First-principles data

a-Si₀.₇₁Ba₀.₂₉OxNy (N/(N+O) = 0.45) | r2SCAN+rVV10 (remark: a learned potential made the glass) | density: 3.769 g/cm³ | Young's modulus: 90.693 GPa | mean coordination of the cations: 5.056 | mean bond length: 2.215 Å | formation energy: -2.207 eV/atom
amorphous Si3N4, Rh on Si's site, mean over sites | hybrid DFT (HSE06) (remark: this method failed its lab check in oxides; a learned potential made the glass) | effective correlation energy U (charge -1): 0.88 eV | effective correlation energy U (charge -2): 0.81 eV